According to r²SCAN with a full core hole, an O atom (neighbours Ga at 1.89 Å (which has 4 O), Zn at 1.95 Å (4 O), In at 2.30 Å (6 O), In at 2.50 Å (5 O); 3.98 Å from the defect) at an O vacancy (charge +2; the missing O was bonded to 3 In and 1 Zn; nearest metals In at 2.1 Å, Zn at 2.2 Å, In at 2.4 Å, In at 2.9 Å and Ga at 3.0 Å) in amorphous InGaZnO4 (remark: such values missed their lab check; a learned potential made the glass) has a ΔE_onset (O K-edge XAS, relative to the same atom without the defect) of -0.67 eV and a ΔE_centroid (O K-edge XAS, relative to the same atom without the defect) of -0.37 eV.